First-principles data

Within GFN1-xTB (tight binding), NbW3S7Se (No. 156) is found to have a lowest Γ-point phonon frequency excluding acoustic modes (imaginary reported as negative) of 12.20 cm^-1.
Sr2PdO3 (Immm) (+1.5% biaxial strain in the (100) plane) was studied in DFT (PBE), where its lowest Γ-point phonon frequency excluding acoustic modes (imaginary reported as negative) equals -118.6 cm^-1.
Within DFT (PBEsol), TiZrO4 (Cmmm) (remark: doubtful) is found to have a lowest Γ-point phonon frequency excluding acoustic modes (imaginary reported as negative) of -180.6 cm^-1.
Within PET-OMAD-S (machine-learned potential), Cr3O (No. 163) is found to have a lowest Γ-point phonon frequency excluding acoustic modes (imaginary reported as negative) of -75.43 cm^-1.
Y3InN4 (No. 139) was studied in DFT (r2SCAN), where its lowest Γ-point phonon frequency excluding acoustic modes (imaginary reported as negative) equals 116.4 cm^-1.
Ge3Si5 (No. 156) was studied in DFT-LDA, where its lowest Γ-point phonon frequency excluding acoustic modes (imaginary reported as negative) equals 61.59 cm^-1.
Within DFT (PBE), RbGeBr2I (No. 123) is found to have a lowest Γ-point phonon frequency excluding acoustic modes (imaginary reported as negative) of -90.60 cm^-1.
Within DFT (PBEsol), Zn2SSe (No. 156) is found to have a lowest Γ-point phonon frequency excluding acoustic modes (imaginary reported as negative) of 59.53 cm^-1.
Within DFT (PBE), Nb2ZrTiO8 (P-42m) is found to have a lowest Γ-point phonon frequency excluding acoustic modes (imaginary reported as negative) of 46.87 cm^-1.
Co3Ni2Ag (No. 164) was studied in SevenNet-l3i5 (machine-learned potential), where its lowest Γ-point phonon frequency excluding acoustic modes (imaginary reported as negative) equals 44.04 cm^-1.
Pb2HfZrO6 (No. 123) was studied in SevenNet-l3i5 (machine-learned potential), where its lowest Γ-point phonon frequency excluding acoustic modes (imaginary reported as negative) equals -153.1 cm^-1.
Within DFT (r2SCAN), a two-dimensional crystal of germanium telluride (ε_biax = -1% in plane) is found to have a lowest Γ-point phonon frequency excluding acoustic modes (imaginary reported as negative) of 62.99 cm^-1.
Ba2TiPbO6 (No. 225) was studied in DFT (PBE), where its lowest Γ-point phonon frequency excluding acoustic modes (imaginary reported as negative) equals 35.15 cm^-1.
Within PET-OMAD-S+D3(BJ) (machine-learned potential), sulfur (No. 154) (+1.5% equibiaxial strain in (0001)) is found to have a lowest Γ-point phonon frequency excluding acoustic modes (imaginary reported as negative) of 38.50 cm^-1.
Within DFT (PBEsol), InAlNSb (No. 25) is found to have a lowest Γ-point phonon frequency excluding acoustic modes (imaginary reported as negative) of 78.69 cm^-1.
boron nitride (No. 187) (at 1.5 GPa) was studied in rev-vdW-DF2, where its lowest Γ-point phonon frequency excluding acoustic modes (imaginary reported as negative) equals 58.27 cm^-1.
trigonal Te (P3121) (+3.6% biaxial strain in the (0001) plane) was studied in PET-OMAD-S+D3(BJ) (machine-learned potential) (remark: doubtful: it relaxed to a cell whose proportions differ from the given one's by over 8%), where its lowest Γ-point phonon frequency excluding acoustic modes (imaginary reported as negative) equals 66.55 cm^-1.
Al5P3As2 (R3m) was studied in GFN1-xTB (tight binding), where its lowest Γ-point phonon frequency excluding acoustic modes (imaginary reported as negative) equals 41.19 cm^-1.
NiAgPt2 (No. 123) was studied in EAM (force field), where its lowest Γ-point phonon frequency excluding acoustic modes (imaginary reported as negative) equals 110.8 cm^-1.
Within GFN1-xTB (tight binding), In8P3As5 (No. 6) (Pm ordering, 46% unlike pairs) is found to have a lowest Γ-point phonon frequency excluding acoustic modes (imaginary reported as negative) of 16.81 cm^-1.
HfZr3O8 (No. 121) (at 3 GPa) was studied in SevenNet-l3i5+D3(BJ) (machine-learned potential), where its lowest Γ-point phonon frequency excluding acoustic modes (imaginary reported as negative) equals 78.36 cm^-1.
beryllium (No. 194) was studied in DFT (PBE), where its lowest Γ-point phonon frequency excluding acoustic modes (imaginary reported as negative) equals 470.6 cm^-1.
Within DFT (PBEsol), InAl2N3 (No. 156) is found to have a lowest Γ-point phonon frequency excluding acoustic modes (imaginary reported as negative) of 105.2 cm^-1.
A two-dimensional crystal of iron selenide (ε_biax = +1.5% in plane) was studied in DFT-LDA (remark: doubtful), where its lowest Γ-point phonon frequency excluding acoustic modes (imaginary reported as negative) equals 151.5 cm^-1.